Relaxed structures from a DFT study of these cases:
- P on Si's site with added H near the interface of nitrided SiO2 on the polar faces of 4H-SiC
- P on Si's site near the interface of nitrided SiO2 on the polar faces of 4H-SiC

They can include metastable forms and reference structures, such as a clean host or a free molecule. Learned potentials proposed many of the starting structures, and made any amorphous part.

A periodic cell (C83H3N13O62PSi121, charge +3), relaxed in r2SCAN:
283
Lattice="11.0972 0 0 -0.4268 11.089 0 -0.4669 -0.38 26.8402" pbc="T T T"
C 7.982 0.705 0.538
C 2.022 2.06 0.708
C 6.327 6.509 0.741
C 3.27 7.269 0.656
C 0.219 7.929 0.659
C 10.124 2.942 0.788
N 5.003 1.379 0.923
C 1.209 5.051 0.859
N 8.381 8.788 0.892
N 5.404 9.574 0.864
N 2.451 10.258 0.942
N 10.541 10.972 0.899
N 7.09 3.609 0.973
N 4.186 4.28 0.974
N 9.242 5.826 1.01
Si 7.105 10.021 1.234
Si 1.574 0.336 1.344
Si 9.719 1.143 1.289
Si 6.679 1.902 1.337
Si 3.75 2.584 1.346
Si 5.029 7.874 1.27
Si 1.996 8.581 1.328
Si 10.046 9.302 1.285
Si 4.141 10.769 1.349
Si 0.757 3.325 1.412
Si 8.772 4.131 1.419
Si 5.833 4.768 1.429
Si 2.937 5.497 1.418
Si 8.051 7.082 1.399
Si -0.163 6.234 1.458
C 1.578 0.378 3.245
C 9.683 1.131 3.205
C 6.707 1.856 3.24
C 4.987 7.769 3.183
C 1.996 8.493 3.218
C 10.131 9.232 3.207
C 7.128 10.027 3.177
C 4.143 10.734 3.245
C 3.71 2.59 3.255
C 0.743 3.331 3.288
C 8.83 4.086 3.296
C 5.852 4.824 3.302
C 2.878 5.561 3.289
C -0.123 6.283 3.314
C 7.973 7.054 3.278
Si 8.832 10.492 3.834
Si 6.276 0.144 3.87
Si 3.286 0.871 3.879
Si 0.295 1.606 3.87
Si 8.402 2.353 3.881
Si 5.42 3.086 3.893
Si 2.45 3.826 3.899
Si 10.545 4.555 3.916
Si 7.553 5.324 3.916
Si 4.579 6.06 3.896
Si 1.588 6.783 3.899
Si 9.688 7.535 3.9
Si 6.699 8.302 3.853
Si 3.712 9.014 3.86
Si 0.72 9.749 3.869
C 8.836 10.475 5.746
C 6.276 0.134 5.776
C 3.291 0.869 5.782
C 0.298 1.603 5.771
C 8.409 2.346 5.779
C 5.424 3.088 5.795
C 2.447 3.833 5.791
C 10.553 4.561 5.808
C 7.556 5.318 5.801
C 4.579 6.061 5.787
C 1.587 6.791 5.794
C 9.688 7.533 5.791
C 6.693 8.279 5.765
C 3.711 9.002 5.768
C 0.73 9.739 5.779
Si 1.585 0.379 6.377
Si 9.686 1.105 6.383
Si 6.705 1.854 6.41
Si 3.718 2.594 6.39
Si 0.744 3.324 6.385
Si 8.834 4.077 6.402
Si 5.851 4.819 6.415
Si 2.878 5.564 6.406
Si -0.124 6.297 6.406
Si 7.979 7.042 6.413
Si 4.996 7.778 6.412
Si 2.011 8.51 6.418
Si 10.117 9.253 6.405
Si 7.128 9.992 6.399
Si 4.146 10.723 6.405
C 1.599 0.422 8.294
C 9.683 1.1 8.268
C 6.692 1.864 8.303
C 3.674 2.584 8.304
C 0.779 3.292 8.299
C 8.838 4.083 8.277
C 5.841 4.809 8.306
C 2.878 5.567 8.29
C -0.129 6.297 8.285
C 7.982 7.042 8.307
C 4.992 7.776 8.306
C 2.002 8.523 8.318
C 10.13 9.266 8.302
C 7.128 9.993 8.296
C 4.141 10.724 8.306
Si -0.131 -0.101 8.947
Si 7.978 0.624 8.937
Si 4.999 1.348 8.949
P 2.034 2.08 8.888
Si 10.086 2.821 8.876
Si 7.134 3.588 8.94
Si 1.18 5.103 8.902
Si 9.271 5.8 8.938
Si 6.273 6.542 8.948
Si 8.415 8.77 8.943
Si 5.426 9.487 8.95
Si 4.139 4.341 8.96
Si 3.292 7.286 8.961
Si 0.295 8.018 8.957
Si 2.447 10.234 8.966
C 2.034 2.082 10.688
C 10.079 2.837 10.718
C -0.113 -0.093 10.841
C 7.985 0.635 10.832
C 4.988 1.367 10.833
C 7.136 3.6 10.831
C 1.164 5.115 10.754
C 9.271 5.803 10.836
C 6.274 6.547 10.839
C 8.414 8.782 10.833
C 5.413 9.485 10.847
C 4.145 4.335 10.857
C 3.279 7.274 10.864
C 0.278 8.021 10.86
C 2.423 10.235 10.866
Si 0.711 3.356 11.155
Si 1.581 0.385 11.511
Si 9.7 1.148 11.456
Si 6.697 1.878 11.456
Si 3.714 2.611 11.467
Si 8.857 4.071 11.454
Si 5.864 4.829 11.494
Si 2.841 5.548 11.51
Si -0.127 6.285 11.507
Si 7.986 7.053 11.451
Si 4.984 7.755 11.51
Si 1.98 8.497 11.501
Si 10.113 9.283 11.492
Si 7.115 10.002 11.471
Si 4.14 10.728 11.479
C 0.75 3.313 12.874
C 9.727 1.171 13.344
C 6.686 1.886 13.316
C 8 7.06 13.307
C 3.686 2.61 13.361
C 8.907 4.047 13.362
C 5.908 4.832 13.398
C 2.828 5.502 13.436
C -0.123 6.249 13.448
C 4.971 7.722 13.422
C 1.971 8.484 13.374
C 10.114 9.314 13.39
C 7.111 10.009 13.35
C 4.141 10.713 13.358
C 1.596 0.418 13.482
Si 0.355 1.839 13.914
Si 2.212 3.738 13.908
Si -0.37 4.382 13.916
Si 7.665 5.335 13.946
Si 3.682 8.987 13.949
Si 6.254 0.164 13.974
Si 3.334 0.89 14.022
Si 8.403 2.362 13.951
Si 5.421 3.133 14.013
Si 9.674 7.588 13.982
Si 6.698 8.266 13.996
Si 8.8 10.556 13.97
Si 4.551 5.967 14.082
Si 1.566 6.739 14.111
Si 0.716 9.742 14.091
C 0.737 3.297 15.201
O 7.96 5.456 15.548
H 6.706 8.259 15.474
O 3.635 0.977 15.635
O 8.389 2.193 15.581
O 3.485 8.954 15.564
O 8.55 10.745 15.594
N 6.299 0.418 15.704
O 4.55 5.682 15.708
N 9.499 7.786 15.68
N 5.367 3.11 15.759
N 0.737 9.433 15.824
N 1.642 6.806 15.871
Si 7.921 0.758 16.229
Si 5.051 1.471 16.321
H 0.718 3.274 16.289
Si 2.139 8.449 16.325
Si 8.993 6.323 16.455
O 10.374 5.45 16.681
Si -0.627 8.787 16.721
Si 5.014 4.504 16.763
Si 0.618 6.258 17.196
O 6.137 5.18 17.718
O 0.036 7.69 17.725
O 7.909 0.874 17.798
O 3.913 3.936 17.842
O 8.235 6.771 17.772
O 2.599 8.43 17.842
O 9.755 9.703 17.835
O 4.902 1.527 17.927
O 1.167 5.655 18.61
Si 6.882 6.354 18.55
O 5.965 7.68 18.698
O 0.29 0.649 18.837
Si 3.993 2.601 18.782
O 2.516 1.996 18.99
Si 10.014 10.476 19.236
Si 7.621 0.387 19.311
O 6.028 10.343 19.343
Si 2.477 8.858 19.387
O 2.085 10.425 19.389
Si 1.726 0.741 19.591
O 9.006 -0.242 19.809
Si 5.542 8.836 19.758
O 7.444 5.813 19.955
Si 0.692 6.372 20.036
O 3.954 8.768 20.017
O 10.153 6.215 20.124
O 1.436 7.832 20.102
O 7.415 1.739 20.164
O 4.64 2.831 20.231
O -0.373 9.797 20.563
Si 8.817 5.523 20.766
O 8.938 3.899 20.888
O 1.416 0.855 21.191
O 6.24 8.439 21.155
Si 7.932 2.714 21.364
O 1.212 5.635 21.389
Si 5.139 2.621 21.752
Si 0.209 10.657 21.835
O 6.56 3.381 21.937
O 5.422 1.07 22.152
O 8.592 6.154 22.233
O 7.575 10.442 22.172
O 8.673 1.841 22.517
Si 6.599 9.21 22.511
O 10.527 0.015 22.788
O 3.998 3.128 22.767
O 1.263 9.885 22.804
Si 8.977 0.326 23.002
Si 1.316 5.773 22.985
O 5.293 9.8 23.256
O 2.379 6.912 23.433
Si 5.267 0.232 23.525
Si 7.74 6.633 23.493
O 7.335 8.181 23.476
O 1.838 4.374 23.574
O 6.411 5.718 23.677
O -0.068 6.144 23.733
O 3.711 0.219 23.889
Si 3.196 3.661 24.045
Si 2.027 10.352 24.156
O 8.632 0.019 24.58
O 6.129 0.866 24.774
O 4.204 4.684 24.806
Si 5.305 5.857 24.826
O 8.65 6.558 24.82
O 4.593 7.318 24.76
Si 2.998 7.534 24.77
O 2.55 9.051 24.955
O 1.497 0.123 25.135
O 2.658 2.535 25.084
Si 10.135 6.05 25.065
O -0.056 2.165 25.203
O 8.255 2.384 25.352
Si 7.593 0.874 25.485
O 9.988 4.48 25.469
Si 1.423 1.652 25.659
Si 9.729 2.915 25.798
O 2.514 6.694 26.121
O -0.268 7.163 26.116
O 6.144 5.859 26.218
H 0.786 4.672 26.608

A periodic cell (C83H3N13O62PSi121, charge -1), relaxed in r2SCAN:
283
Lattice="11.0972 0 0 -0.4268 11.089 0 -0.4669 -0.38 26.8402" pbc="T T T"
C 7.978 0.71 0.547
C 2.018 2.068 0.717
C 3.279 7.297 0.7
C 0.201 7.958 0.689
C 10.12 2.948 0.798
C 6.332 6.524 0.76
N 4.995 1.386 0.925
C 1.206 5.068 0.863
N 8.367 8.794 0.887
N 5.397 9.574 0.868
N 2.441 10.259 0.943
N 10.536 10.98 0.899
N 7.084 3.617 0.967
N 4.183 4.293 0.974
N 9.242 5.834 1.003
Si 9.722 1.144 1.318
Si 5.019 7.861 1.291
Si 1.985 8.56 1.339
Si 10.039 9.298 1.304
Si 7.096 10.014 1.263
Si 1.568 0.333 1.372
Si 6.671 1.913 1.357
Si 3.749 2.598 1.374
Si 0.754 3.343 1.432
Si 8.766 4.146 1.437
Si 5.832 4.784 1.443
Si 2.934 5.523 1.436
Si 8.041 7.084 1.411
Si 4.13 10.767 1.371
Si -0.166 6.26 1.473
C 9.675 1.145 3.216
C 6.701 1.866 3.243
C 4.986 7.779 3.2
C 1.983 8.506 3.23
C 10.119 9.249 3.212
C 7.123 10.037 3.186
C 1.568 0.39 3.256
C 3.701 2.601 3.264
C 0.734 3.347 3.29
C 8.819 4.098 3.296
C 5.845 4.835 3.304
C 2.871 5.572 3.298
C -0.128 6.3 3.316
C 7.972 7.065 3.28
C 4.135 10.741 3.253
Si 6.272 0.15 3.882
Si 3.279 0.878 3.901
Si 0.29 1.623 3.898
Si 8.398 2.364 3.898
Si 5.416 3.095 3.91
Si 2.436 3.838 3.927
Si 10.535 4.574 3.931
Si 7.547 5.336 3.929
Si 4.572 6.068 3.913
Si 1.581 6.796 3.918
Si 9.682 7.549 3.913
Si 6.692 8.306 3.866
Si 3.701 9.011 3.869
Si 0.716 9.748 3.884
Si 8.832 10.498 3.853
C 6.277 0.144 5.774
C 3.286 0.876 5.794
C 0.291 1.628 5.78
C 8.401 2.361 5.787
C 5.42 3.095 5.797
C 2.429 3.842 5.802
C 10.533 4.585 5.792
C 7.543 5.333 5.804
C 4.57 6.067 5.795
C 1.579 6.802 5.803
C 9.679 7.552 5.794
C 6.688 8.29 5.771
C 3.705 9.003 5.767
C 0.725 9.747 5.779
C 8.833 10.492 5.755
Si 1.566 0.392 6.391
Si 9.687 1.125 6.402
Si 6.7 1.861 6.434
Si 3.705 2.612 6.409
Si 8.825 4.096 6.415
Si 5.838 4.826 6.428
Si 2.862 5.566 6.425
Si -0.139 6.313 6.419
Si 7.972 7.058 6.42
Si 4.988 7.786 6.421
Si 2.007 8.522 6.441
Si 10.115 9.273 6.417
Si 7.128 10.006 6.409
Si 4.151 10.72 6.408
Si 0.72 3.352 6.476
C 1.566 0.335 8.258
C 9.682 1.124 8.277
C 6.698 1.849 8.318
C 3.763 2.615 8.277
C 0.655 3.419 8.289
C 8.788 4.102 8.283
C 5.826 4.813 8.316
C 2.861 5.571 8.298
C -0.145 6.351 8.291
C 7.975 7.052 8.312
C 4.996 7.763 8.312
C 2.022 8.526 8.334
C 10.127 9.284 8.311
C 7.144 9.994 8.303
C 4.191 10.68 8.275
Si 10.106 2.874 8.845
Si -0.129 -0.075 8.932
Si 7.989 0.639 8.931
Si 7.112 3.582 8.932
Si 4.114 4.337 8.947
Si 1.13 5.084 8.867
Si 9.265 5.811 8.921
Si 6.269 6.537 8.941
Si 0.306 8.046 8.947
Si 8.423 8.778 8.937
Si 5.442 9.477 8.932
Si 4.958 1.315 8.959
Si 3.28 7.281 8.953
Si 2.481 10.291 8.975
P 2.509 1.616 9.095
C 10.077 2.836 10.706
C 1.167 5.119 10.741
C -0.096 -0.09 10.846
C 7.999 0.628 10.835
C 2.071 2.046 10.756
C 7.136 3.593 10.834
C 9.274 5.802 10.831
C 6.28 6.539 10.842
C 8.424 8.778 10.837
C 5.427 9.476 10.846
C 5.019 1.356 10.857
C 4.144 4.32 10.862
C 3.288 7.264 10.868
C 0.287 8.024 10.864
C 2.437 10.208 10.891
Si 0.74 3.331 11.069
Si 9.717 1.151 11.43
Si 6.718 1.868 11.448
Si 8.868 4.062 11.424
Si 7.997 7.044 11.434
Si 1.605 0.362 11.536
Si 3.742 2.59 11.492
Si 5.867 4.816 11.475
Si 2.84 5.537 11.482
Si -0.115 6.277 11.473
Si 4.992 7.747 11.491
Si 1.993 8.483 11.496
Si 10.128 9.282 11.474
Si 7.129 9.997 11.454
Si 4.153 10.717 11.472
C 0.761 3.306 12.821
C 9.737 1.168 13.336
C 6.702 1.88 13.326
C 8.007 7.053 13.305
C 7.122 10.004 13.35
C 3.705 2.604 13.393
C 8.912 4.047 13.352
C 5.913 4.826 13.399
C 2.832 5.497 13.429
C -0.119 6.246 13.439
C 4.978 7.717 13.422
C 1.976 8.473 13.391
C 10.123 9.307 13.394
C 4.151 10.703 13.372
C 1.604 0.405 13.516
Si 0.369 1.837 13.877
Si 8.424 2.357 13.93
Si 2.219 3.73 13.868
Si -0.356 4.37 13.856
Si 7.674 5.325 13.923
Si 3.694 8.973 13.941
Si 8.817 10.552 13.948
Si 6.27 0.155 13.956
Si 3.348 0.878 14.023
Si 5.442 3.123 14
Si 9.687 7.574 13.956
Si 6.708 8.258 13.975
Si 4.559 5.957 14.054
Si 1.573 6.721 14.085
Si 0.726 9.732 14.083
C 0.741 3.303 15.16
O 7.956 5.444 15.545
H 6.723 8.25 15.458
O 8.41 2.194 15.576
O 3.499 8.93 15.57
O 8.571 10.738 15.591
N 6.318 0.407 15.707
O 3.653 0.964 15.653
O 4.557 5.677 15.703
N 9.518 7.765 15.676
N 5.393 3.101 15.767
N 0.745 9.421 15.838
N 1.636 6.784 15.875
Si 7.942 0.757 16.198
H 0.716 3.285 16.248
Si 5.075 1.462 16.305
Si 2.141 8.425 16.299
Si 8.994 6.31 16.433
Si 5.017 4.494 16.734
O 10.361 5.433 16.722
Si -0.615 8.765 16.707
Si 0.615 6.248 17.186
O 6.123 5.171 17.726
O 0.032 7.676 17.741
O 7.938 0.872 17.781
O 3.918 3.93 17.835
O 8.231 6.766 17.758
O 2.597 8.411 17.832
O 9.759 9.678 17.84
O 4.921 1.517 17.926
Si 6.88 6.35 18.523
O 1.163 5.651 18.62
O 5.964 7.68 18.69
O 0.283 0.644 18.828
Si 4.001 2.589 18.755
O 2.519 1.984 18.968
Si 10.011 10.464 19.222
Si 7.628 0.388 19.279
O 6.033 10.344 19.327
Si 2.473 8.849 19.364
O 2.078 10.418 19.38
Si 1.724 0.736 19.569
Si 5.542 8.84 19.741
O 9.006 -0.243 19.802
O 7.433 5.816 19.94
Si 0.682 6.377 20.029
O 3.953 8.777 20.001
O 7.412 1.736 20.142
O 10.139 6.221 20.123
O 1.437 7.835 20.105
O 4.62 2.813 20.224
O -0.377 9.805 20.564
Si 8.802 5.527 20.756
O 8.923 3.897 20.87
O 6.234 8.449 21.142
O 1.413 0.865 21.17
Si 7.915 2.712 21.346
O 1.185 5.651 21.395
Si 5.122 2.62 21.744
Si 0.205 10.674 21.83
O 6.543 3.387 21.907
O 5.432 1.076 22.151
O 8.565 6.144 22.221
O 7.587 10.431 22.164
O 8.649 1.839 22.501
Si 6.6 9.208 22.505
O 10.518 0.044 22.772
O 3.978 3.122 22.754
O 1.258 9.909 22.797
Si 8.964 0.331 23.008
Si 1.283 5.786 23
O 5.298 9.81 23.242
O 2.333 6.93 23.444
Si 5.274 0.24 23.531
O 1.827 4.378 23.549
Si 7.722 6.612 23.497
O 7.329 8.166 23.456
O 6.39 5.707 23.665
O -0.11 6.128 23.732
O 3.712 0.232 23.862
Si 3.178 3.664 24.042
Si 2.03 10.365 24.158
O 8.616 0.011 24.573
O 4.581 7.322 24.674
O 6.137 0.867 24.77
O 4.195 4.684 24.777
Si 5.289 5.868 24.83
O 8.629 6.538 24.81
Si 2.985 7.529 24.79
O 2.571 9.066 24.926
O 1.497 0.139 25.118
O 2.64 2.534 25.065
Si 10.119 6.054 25.101
O -0.061 2.163 25.206
O 8.264 2.368 25.341
Si 7.595 0.867 25.52
O 9.972 4.47 25.453
Si 1.414 1.658 25.688
Si 9.726 2.914 25.825
O 2.527 6.708 26.118
O -0.294 7.154 26.114
O 6.12 5.879 26.206
H 0.787 4.696 26.614

A periodic cell (C83H3N13O62PSi121, charge -1), relaxed in r2SCAN:
283
Lattice="11.0972 0 0 -0.4268 11.089 0 -0.4669 -0.38 26.8402" pbc="T T T"
C 7.985 0.699 0.542
C 2.024 2.06 0.712
C 3.289 7.288 0.697
C 0.208 7.948 0.693
C 10.129 2.942 0.796
C 6.34 6.518 0.76
N 5.004 1.381 0.922
C 1.215 5.058 0.861
N 8.374 8.788 0.889
N 5.402 9.564 0.858
N 2.448 10.248 0.939
N 10.54 10.972 0.9
N 7.092 3.608 0.97
N 4.192 4.286 0.973
N 9.25 5.823 1.008
Si 9.721 1.141 1.308
Si 5.026 7.856 1.282
Si 1.995 8.549 1.338
Si 10.046 9.288 1.301
Si 7.097 10.011 1.253
Si 1.574 0.323 1.362
Si 6.685 1.899 1.36
Si 3.755 2.588 1.363
Si 0.761 3.334 1.421
Si 8.777 4.129 1.44
Si 5.843 4.777 1.438
Si 2.941 5.517 1.427
Si 8.05 7.079 1.41
Si 4.141 10.758 1.366
Si -0.157 6.246 1.474
C 1.579 0.38 3.248
C 9.679 1.131 3.214
C 6.707 1.857 3.25
C 4.994 7.772 3.2
C 1.992 8.498 3.236
C 10.127 9.235 3.213
C 7.128 10.03 3.185
C 3.711 2.59 3.258
C 0.744 3.331 3.291
C 8.832 4.085 3.307
C 5.857 4.826 3.304
C 2.881 5.564 3.295
C -0.119 6.284 3.325
C 7.979 7.055 3.282
C 4.144 10.731 3.252
Si 8.84 10.481 3.847
Si 6.277 0.138 3.873
Si 3.289 0.865 3.883
Si 0.297 1.596 3.878
Si 8.406 2.349 3.884
Si 5.424 3.086 3.901
Si 2.454 3.827 3.906
Si 10.547 4.558 3.923
Si 7.559 5.326 3.923
Si 4.585 6.059 3.905
Si 1.59 6.786 3.904
Si 9.689 7.535 3.908
Si 6.704 8.294 3.86
Si 3.71 9.004 3.861
Si 0.721 9.741 3.875
C 6.28 0.123 5.781
C 3.292 0.861 5.785
C 0.301 1.596 5.775
C 8.414 2.336 5.786
C 5.427 3.08 5.799
C 2.449 3.825 5.796
C 10.557 4.551 5.814
C 7.56 5.31 5.808
C 4.583 6.051 5.795
C 1.592 6.78 5.8
C 9.693 7.525 5.798
C 6.698 8.268 5.77
C 3.715 8.991 5.774
C 0.731 9.732 5.782
C 8.839 10.467 5.756
Si 1.584 0.371 6.384
Si 9.69 1.095 6.391
Si 6.706 1.846 6.414
Si 3.72 2.587 6.396
Si 0.745 3.315 6.388
Si 8.834 4.071 6.407
Si 5.852 4.814 6.423
Si 2.881 5.556 6.412
Si -0.124 6.294 6.412
Si 7.981 7.039 6.419
Si 5.001 7.772 6.414
Si 2.01 8.507 6.418
Si 10.12 9.251 6.413
Si 7.134 9.983 6.401
Si 4.145 10.717 6.408
C 1.6 0.426 8.303
C 9.684 1.101 8.278
C 6.695 1.863 8.307
C 3.676 2.584 8.311
C 0.777 3.294 8.306
C 8.838 4.082 8.283
C 5.843 4.809 8.317
C 2.88 5.569 8.298
C -0.126 6.296 8.292
C 7.985 7.042 8.318
C 4.996 7.777 8.311
C 2.002 8.525 8.318
C 10.132 9.267 8.312
C 7.13 9.992 8.301
C 4.144 10.723 8.309
Si -0.128 -0.096 8.948
Si 7.975 0.626 8.94
Si 5 1.349 8.945
P 2.035 2.086 8.893
Si 10.085 2.824 8.882
Si 7.134 3.588 8.938
Si 1.179 5.105 8.91
Si 9.272 5.803 8.936
Si 6.272 6.546 8.947
Si 8.416 8.775 8.943
Si 4.137 4.343 8.96
Si 3.291 7.297 8.963
Si 0.299 8.022 8.954
Si 5.425 9.495 8.952
Si 2.449 10.236 8.963
C 2.034 2.098 10.692
C 10.086 2.848 10.728
C 7.986 0.641 10.835
C 4.991 1.378 10.834
C 7.138 3.608 10.834
C 1.167 5.121 10.769
C 9.274 5.811 10.84
C 6.275 6.558 10.847
C 8.415 8.791 10.841
C -0.109 -0.081 10.851
C 4.147 4.343 10.864
C 3.282 7.285 10.867
C 0.282 8.033 10.863
C 5.415 9.497 10.854
C 2.425 10.242 10.865
Si 0.718 3.361 11.166
Si 6.704 1.882 11.448
Si 8.863 4.074 11.45
Si 7.993 7.057 11.445
Si 1.594 0.395 11.509
Si 9.702 1.158 11.452
Si 3.714 2.613 11.464
Si 5.87 4.834 11.485
Si 2.844 5.558 11.507
Si -0.12 6.292 11.5
Si 4.985 7.765 11.502
Si 1.987 8.503 11.496
Si 10.119 9.287 11.485
Si 7.118 10.009 11.463
Si 4.141 10.734 11.474
C 0.75 3.308 12.89
C 9.725 1.172 13.349
C 6.682 1.885 13.318
C 8 7.061 13.313
C 3.684 2.608 13.367
C 8.905 4.052 13.369
C 5.906 4.833 13.402
C 2.829 5.504 13.441
C 4.972 7.723 13.427
C 1.969 8.488 13.384
C 10.114 9.315 13.398
C 7.114 10.011 13.355
C 4.14 10.711 13.363
C 1.596 0.42 13.49
C -0.124 6.252 13.453
Si 0.356 1.825 13.931
Si 8.406 2.36 13.929
Si 2.222 3.738 13.912
Si -0.368 4.379 13.905
Si 7.665 5.333 13.934
Si 3.688 8.984 13.936
Si 6.255 0.16 13.954
Si 3.336 0.887 14.001
Si 5.421 3.129 13.991
Si 9.68 7.584 13.963
Si 6.702 8.264 13.983
Si 8.808 10.556 13.961
Si 4.556 5.968 14.066
Si 1.57 6.734 14.089
Si 0.719 9.749 14.078
C 0.738 3.296 15.21
H 6.715 8.256 15.465
O 3.63 0.972 15.634
O 8.381 2.195 15.574
O 7.952 5.455 15.554
O 3.494 8.942 15.565
O 8.548 10.739 15.599
N 6.297 0.411 15.703
O 4.56 5.693 15.713
N 9.513 7.777 15.681
N 5.367 3.106 15.756
N 0.743 9.435 15.833
N 1.634 6.799 15.876
Si 7.918 0.759 16.202
Si 5.05 1.466 16.295
H 0.718 3.279 16.3
Si 2.139 8.441 16.302
Si 8.989 6.324 16.441
Si 5.011 4.499 16.737
O 10.358 5.449 16.727
Si -0.616 8.781 16.707
Si 0.614 6.263 17.189
O 6.127 5.166 17.726
O 0.034 7.692 17.74
O 7.915 0.876 17.783
O 3.916 3.938 17.841
O 8.223 6.78 17.763
O 2.598 8.429 17.833
O 9.76 9.694 17.837
O 4.899 1.519 17.915
Si 6.875 6.349 18.529
O 1.165 5.663 18.619
O 5.952 7.673 18.698
O 0.282 0.656 18.831
Si 3.997 2.595 18.758
O 2.513 1.999 18.977
Si 10.011 10.476 19.223
Si 7.622 0.389 19.284
O 6.031 10.341 19.332
Si 2.47 8.861 19.368
O 2.077 10.43 19.383
Si 1.721 0.747 19.576
Si 5.538 8.837 19.749
O 9.005 -0.235 19.798
O 7.435 5.813 19.941
Si 0.682 6.383 20.032
O 3.948 8.782 20.007
O 7.409 1.738 20.144
O 10.14 6.223 20.12
O 1.433 7.844 20.103
O 4.63 2.811 20.221
O -0.376 9.812 20.561
Si 8.804 5.525 20.757
O 8.927 3.896 20.868
O 6.232 8.444 21.147
O 1.41 0.871 21.176
Si 7.919 2.712 21.348
O 1.187 5.657 21.394
Si 5.128 2.618 21.745
Si 0.207 10.675 21.832
O 6.548 3.389 21.909
O 5.442 1.075 22.15
O 8.571 6.142 22.222
O 7.592 10.426 22.158
O 8.654 1.835 22.497
Si 6.605 9.205 22.508
O 10.52 0.039 22.774
O 3.981 3.119 22.75
O 1.265 9.907 22.79
Si 8.966 0.326 23.007
Si 1.288 5.786 23.001
O 5.305 9.81 23.245
O 2.337 6.931 23.44
Si 5.282 0.241 23.532
O 1.833 4.377 23.542
Si 7.728 6.609 23.5
O 7.337 8.164 23.456
O 6.396 5.704 23.664
O -0.105 6.126 23.733
O 3.717 0.234 23.853
Si 3.182 3.662 24.039
Si 2.038 10.364 24.152
O 8.615 0.004 24.568
O 4.587 7.316 24.669
O 6.142 0.869 24.77
O 4.201 4.679 24.775
Si 5.295 5.864 24.83
O 8.635 6.534 24.812
Si 2.991 7.527 24.788
O 2.584 9.067 24.918
O 1.503 0.135 25.112
O 2.641 2.532 25.06
Si 10.125 6.048 25.104
O -0.059 2.152 25.196
O 8.271 2.363 25.338
O 9.979 4.463 25.449
Si 7.601 0.863 25.522
Si 1.417 1.653 25.683
Si 9.734 2.906 25.824
O 2.528 6.708 26.114
O -0.287 7.145 26.117
O 6.127 5.876 26.204
H 0.793 4.688 26.611
